First-principles data

BaAgAs [P63/mmc], (11-20) face, film 4.6 angstroms in thickness by PET-OMAD-S (machine-learned potential) -> surface energy γ 0.7 J m-2
Mg2OsH6 [Fm-3m], (111) face, film 7.6 angstroms in thickness by SevenNet-0+D3(BJ) (machine-learned potential) -> surface energy γ 0.7 J m-2